Simulation summary

| compound | case | functional | remark | ionization potential [eV] |
|---|---|---|---|---|
| Mo2S2SeTe | two-dimensional structure | WC+SOC | doubtful | 5.63 |